Calculated properties

| Crystal | Symmetry | Case | Theory | Remark | net magnetization [μB/atom] |
|---|---|---|---|---|---|
| Ba2Co3IrCu2 | Pm | - | r²SCAN+rVV10 | - | 0.56 |
| PdCoIn2 | Fm-3m | - | PBEsol | - | 0.21 |
| NiIrMnMo | Pmmm, no. 47 | - | LDA | - | 0.36 |
| Ruddlesden-Popper MnSr$_{2}$O$_{4}$ | - | (100) in-plane biaxial strain of +2.4%, no out-of-plane cell relaxation | PBEsol | not the ground state | 0.43 |
| rhombohedral vanadium sesquioxide | - | -2% equibiaxial strain in (11$\bar{2}$0) | mBEEF | - | 0.80 |
| MnCo | Pm$\bar{3}$m, no. 221 | - | r²SCAN+rVV10 | - | 2.03 |
| CoGa2Se4 | I-42m | -1.5% biaxial strain in the (001) plane | r2SCAN | - | 0.00 |
| CeLiS$_{2}$ | R$\bar{3}$m, no. 166 | - | AM05 | - | 0.25 |